Nd/Al co-doped CaTiO3 perovskite (3 Nd replacing Ca and 3 Al replacing Ti per 8 f.u.) (one quasi-random cell, stress-free, space group P1, pseudocubic axes a ≤ b ≤ c) was studied in GGA-PBEsol (remark: the same calculation in r2SCAN+rVV10 missed its lab check; the perovskite cell's tilts and polarity may come from its cation order; the cell is polar, so this may be a frozen ferroelectric's response), where its ω_soft (E ∥ a) equals 93 1/cm, its soft-mode frequency ωs in the b direction equals 106 1/cm, its frequency of the soft mode polarized along c equals 154 1/cm, its soft-mode share of the a-axis lattice permittivity equals 0.11, its fraction of the b-axis ionic permittivity due to the soft mode equals 0.12 and its relative weight of the soft mode in the phonon part of the permittivity (E ∥ c) equals 0.10.
interfacial Pt in the Cu(111)/two-layer graphene coincidence supercell (one solute atom per 0.66 nm², matched at 12:13 surface cells, rotated by 16.1°, graphene strained by -1.5% and -1.5%) was studied in RPBE+D4 (remark: not checked against measurements; an idealized interface, with no sites tried inside the graphene), where its E_seg,min (from a bulk Cu substitutional site, negative if bound) equals -0.27 eV.